Computed values

Compound  Space group  System  Method  Remark  Substitution energy E_sub [eV]
scandium oxyfluoride (ScOF)  #70  Mg at the Sc position, site fraction 1/8  vdW-DF-C09  doubtful: it includes the strain energy of another functional's geometry  5.09